DFT results

Q: What does r2SCAN give for CaLa3Mg2 (P4/mmm, #123)?
A: The permittivity at 633 nm (ε1) is -10 and the permittivity at 633 nm (ε2) is 15.

Q: What does r2SCAN give for Zr3Pd2PtAl3 (P-62m, #189)?
A: The permittivity at 633 nm (ε1) is 0.51 and the permittivity at 633 nm (ε2) is 26.

Q: What does r2SCAN give for HfAu4Al2 (R-3m, #166)?
A: The permittivity at 633 nm (ε1) is -7.8 and the permittivity at 633 nm (ε2) is 11.

Task: estimate the r2SCAN result for La2Au3ZnSn4 (P-4m2, #115).
Answer: permittivity at 633 nm (ε1) 0.51 and permittivity at 633 nm (ε2) 25

Task: estimate the r2SCAN result for Hf4AlSnN2 (P-6m2).
Answer: permittivity at 633 nm (ε1) 2.3 and permittivity at 633 nm (ε2) 18

Q: What does r2SCAN give for BaPd4P2 (Cmmm, #65)?
A: The permittivity at 633 nm (ε1) is 0.11 and the permittivity at 633 nm (ε2) is 12.

Task: estimate the r2SCAN result for Zr3Rh2Au (P4/mmm, #123).
Answer: permittivity at 633 nm (ε1) -8.0 and permittivity at 633 nm (ε2) 9.8

Task: estimate the r2SCAN result for Ti3Si (P6_3/mmc, #194).
Answer: permittivity at 633 nm (ε1) 1.9 and permittivity at 633 nm (ε2) 27

Task: estimate the r2SCAN result for YScRuRh (P4mm, #99).
Answer: permittivity at 633 nm (ε1) -2.4 and permittivity at 633 nm (ε2) 12

Task: estimate the r2SCAN result for CuAl (I4_1/amd, #141).
Answer: permittivity at 633 nm (ε1) -22 and permittivity at 633 nm (ε2) 16

Q: What does r2SCAN give for Ni3AuAl2 (P4/mmm)?
A: The permittivity at 633 nm (ε1) is -6.4 and the permittivity at 633 nm (ε2) is 14.

Task: estimate the r²SCAN+rVV10 result for BaMnC (P4/nmm).
Answer: permittivity at 633 nm (ε1) -0.79 and permittivity at 633 nm (ε2) 10